Computed values

At the HSE06 ΔSCF on r2SCAN+rVV10 geometries level, a C atom (in C3H9Si; bonded to 3 H and Si; one of 3 alike) of reacted SiMe3(OMe) (split into C3H9Si (on O) and CH3O (on Hf)) on hydroxylated monoclinic HfO2(-111) surface (2.3 terminal OH/nm², 2.3 bridging OH/nm²) (coverage = 0.76/nm2) (remark: not checked against measurements; other products may be lower) shows a shift of the C 1s binding energy relative to C bonded to 3 H and Si in gaseous SiMe3(OMe) of -0.49 eV.
According to HSE06 ΔSCF on r2SCAN+rVV10 geometries, a C atom (in C6H18N3Zr; bonded to 3 H and N; one of 6 alike) of reacted Zr(NMe2)4 (split into C6H18FN3Zr (with F from the slab, on O and Si) and C2H6N (on Si)) on α-cristobalite SiO2(101) at a surface fluorine coverage of 4.9 nm⁻² (coverage = 0.61/nm2) (remark: not checked against measurements; other products may be lower) has a core-electron binding-energy shift, C 1s, relative to C bonded to 3 H and N in Zr(NMe2)4 gas, averaged over 8 such sites of 1.18 eV.